Compound; Symmetry; System; Method; Remark; Principal ¹⁷O hyperfine value (smallest in size) [MHz]; Principal ¹⁷O hyperfine value (middle in size) [MHz]; Principal ¹⁷O hyperfine value (largest in size) [MHz]; Core-polarization part of the isotropic ¹⁷O hyperfine coupling [MHz]
zircon-type HfSiO₄; -; zinc incorporated on the hafnium sublattice (ZnHf), charge -1, spin 1/2, about Cs symmetry, nucleus: O with 1 Si at 1.62 Å, 1 Hf at 2.16 Å and 1 Zn at 2.16 Å, 2.59 Å from the atom with the most spin; HSE06; this charge is never the stable one; -7.33; -7.41; -18.5; 2.61
alpha-Al₂O₃; -; fluorine-hafnium pair (FO–HfAl), charge +1, spin 1/2, about C1 symmetry, nucleus: O with 3 Al at 1.81 to 1.96 Å and 1 Hf at 2.12 Å, 2.12 Å from the atom with the most spin; HSE06; -; -15.8; -17.0; -40.6; 4.37
m-HfO₂; -; strontium-zirconium pair (SrHf–ZrHf), charge -1, spin 1/2, about C1 symmetry, nucleus: O with 2 Hf at 2.03 to 2.10 Å, 1 O at 2.09 Å and 1 Sr at 2.37 Å, with the most spin; HSE06; -; 37.6; 39.4; -237; 79.0
monoclinic ZrO₂; -; chlorine-niobium pair (ClO–NbZr), charge -1, spin 1/2, on the O site with 3 Zr at a mean 2.09 Å, about C1 symmetry, nucleus: O with 3 Zr at 2.09 to 2.26 Å and 1 Nb at 2.18 Å, 2.18 Å from the atom with the most spin; HSE06; -; 0.35; 4.39; -8.78; 2.13
rutile GeO₂; -; mercury incorporated on the germanium sublattice (HgGe), charge -1, spin 1/2, about D2h symmetry, nucleus: O with 3 Ge at 1.87 to 1.90 Å, 4.46 Å from the atom with the most spin, mean of 8 alike; HSE06; -; -0.39; -0.49; -4.90; 1.08
alpha-quartz SiO₂; -; hafnium-hafnium pair (HfSi–HfSi), charge -1, spin 1/2, about C1 symmetry, nucleus: O with 2 Si at 1.61 to 1.62 Å, 3.57 Å from the atom with the most spin; HSE06; -; -15.4; -15.4; -19.0; 0.50
anatase TiO2; I41/amd; Ni on Ti's site, charge +2, spin 1, about C2 symmetry, nucleus: O with 3 Ti at 1.92 to 1.99 Å, 2.75 Å from the atom with the most spin, mean of 2 alike; HSE06; a lower, rearranged state exists; -0.54; -0.66; -9.43; 2.36
β-Ga2O3; C2/m; Fe on Ga's site next to interstitial Li, charge +1, spin 5/2, on the Ga site with 6 O at a mean 2.00 Å, about C1 symmetry, nucleus: O with 3 Ga at 1.87 to 2.08 Å and 1 Fe at 2.11 Å, 2.11 Å from the atom with the most spin; HSE06; -; -7.00; -7.11; -15.5; 2.05